Computed values

1. layered LCO: DFT-PBEsol (remark: doubtful) mean electronic dielectric constant ε∞ 8.863, directionally averaged long-wavelength refractive index 2.977
2. BiSbSe3, neutral Se vacancy (next to 3 Bi and 3 Sb) in a sheet, 35-atom cell: WC (remark: doubtful) valence band maximum below the vacuum level 5.41 eV
3. Fe2SeTe (No. 187), (11-20) slab, 5.8 Å film: DFT-PBE (remark: doubtful: it includes the strain energy of another functional's geometry) γ_surf 0.98 J m⁻²
4. lithium silicide (Li2Si) (No. 166), Zn on the Li site (Zn_Li) (11-fold site), 1 in 16: PW91 density of states N(E) averaged over approximately EF ± 0.4 eV 0.198 states/eV per atom
5. sodium indium sulfide (Na5InS4) (No. 11): vdW-DF-cx formation energy per atom -1.22 eV atom⁻¹
6. anatase-type zirconium dioxide, (110) slab, 5.6 Å film: DFT-PBE valence band maximum below the vacuum level 6.48 eV
7. magnesium zinc selenide (MgZnSe2) (No. 156), (11-20) slab, 6.2 Å film: PBE0@PBE electron affinity 2.83 eV
8. gallium aluminum nitride (GaAlN2) (No. 26), (010) slab, 11.0 Å film: DFT-r2SCAN calculated minimum vertical band gap 2.629 eV